Crystal	Space group	Functional	Remark	Ionization potential [eV]
rhombohedral ErKS2(10-14)	R-3m, rhombohedral	r²SCAN	4f levels left out	4.99
rhombohedral La15TlO24(40-41)	R-3, rhombohedral	r²SCAN	-	4.99
wolframite-type MoMgO4(010)	-	r2SCAN+rVV10	-	7.16
delafossite CuYO2(01-12)	R-3m, rhombohedral	r²SCAN	-	4.57